Formula & Case & Theory & Remark & Result \\
\hline
β-Si3N4(0001) with 6.0 NH2 and 6.0 NH per nm² & etch step (*N)GeF3 + HF(g) → *NH + GeF4(g) (HF breaking the last Ge-N back bond; once the site has reacted with 2 HF; Ge in place of the reacting Si atom; the site also has a dative bond to *NH; the site also has a dative bond to *NH2), 1.50 nm² cell & r²SCAN+rVV10 & the reference surface relaxed to a lower form & zero-point vibrational energy (ZPVE) correction to the pre-reaction adsorption energy 0.05 eV \\
OH-terminated α-cristobalite SiO$_{2}$(101), 4.9 single SiOH/nm² & reaction O-Cr(acac)2* + H2O → O-Cr(OH)(acac)* + Hacac (co-reactant's ligand exchange; following O-H* + Cr(acac)3 → O-Cr(acac)2* + Hacac; the grafted Cr is bonded to one O and one OH of the surface), 1.63 nm² cell & r²SCAN+rVV10 & - & zero-point vibrational energy (ZPVE) correction to the adsorption energy of the reactant before it reacts 0.13 eV; ZPE contribution to the overall reaction energy, with reactants and products both at infinite separation 0.06 eV \\